According to r²SCAN+rVV10, monoclinic Bi₂AuPdBa (No. 11) has a real part ε1 of the complex permittivity for 633 nm light of -0.68 and an optical dielectric constant (imaginary part, 633 nm) of 13.

At the HSE06 level, MnHf4S8 (R-3m) shows a calculated energy band gap of 0.00 eV.